DFT results

formula & symmetry & case & theory & remark & result \\
\hline
Cu2GeSeTe2 & Cmc21 & neutral Ge-on-Se antisite, 36-atom cell & r2SCAN meta-GGA & - & mean outward shift of the defect site's first shell of neighbours -0.035 Å; largest shift of a host atom 0.205 Å \\
BeZnSe2 & P-4m2 & neutral Be interstitial, 32-atom cell, from the pure elements & r2SCAN+D3(BJ) & - & defect formation energy 3.75 eV \\
Al₂NiPt₃ & No. 12 & Ag_Pt (next to 6 Al, 2 Ni and 4 Pt), 1 out of 18 & DFT (PBEsol) & - & substitution energy 1.40 eV \\
Ba5Sr5Mg2 & C2/m & neutral Ba vacancy (next to 4 Ba and 8 Sr), 36-atom cell, from the pure elements & HSE06 hybrid DFT & doubtful: it includes the strain energy of another functional's geometry & defect formation energy 0.95 eV \\
Ti4FeNi & P4/mmm & (101) surface, 11.3 Å film & r2SCAN+rVV10 & - & density of states within about 0.2 eV of the Fermi level 0.953 states/eV per atom \\
Co₂Cr & No. 63 & (010) slab, film 12.8 angstroms in thickness & MACE-MPA-0 (machine-learned potential) & - & surface energy 2.69 J/m² \\
Co₃Fe₂Pt₅ & No. 123 & - & PET-OMat-S (machine-learned potential) & - & elastic constant C44 110.5 GPa; Poisson's ratio (Hill average) 0.268; longitudinal speed of sound in a polycrystal 4.349 km/s; transverse speed of sound in a polycrystal 2.450 km/s; elastic Debye temperature 339.3 K \\
MoRh2Al & P4/mmm & (110) surface, 9.9 Å film & DFT (PBEsol) & - & calculated band gap 0.00 eV \\
AsCdPSi & No. 24 & - & HISS & doubtful: it includes the strain energy of another functional's geometry & energy of mixing from CdSiP2 and CdSiAs2 in the I-42d structure 7.034 meV/atom \\
Br₂Zn & - & Zn_Br⁰ in a sheet, 36-atom simulation cell & DFT-LDA & doubtful & electron affinity 4.82 eV \\
Cl₂Cu₃SSe & No. 5 & - & DFT (PBEsol) & - & density of states within about 0.4 eV of the Fermi level 0.823 states/eV per atom; energy of mixing from Cu3Se2Cl2 and Cu3S2Cl2 in the I213 structure -0.637 meV/atom \\
Hg₄MgSeTe₄ & No. 44 & (010) slab, film 9.1 angstroms in thickness & HSE06 hybrid DFT & doubtful: the cells may differ in a second way, such as a distortion that only some of them made, so their differences needn't come from the stated change & ionization potential 5.52 eV \\